SrSiN2 [P21/c]; PBEsol ΔSCF; Ce³⁺ Stokes shift 0.56 eV
LaYB2O6 [P-1], site: La1; PBEsol ΔSCF; Ce³⁺ Stokes shift 0.14 eV
La2LuAlSi2O10 [P-1]; r²SCAN+U ΔSCF (remark: in a strongly distorted host); Ce³⁺ Stokes shift 0.22 eV
BaGd4Si3O13 [P63], site: Gd2; PBEsol ΔSCF; Ce³⁺ Stokes shift 0.40 eV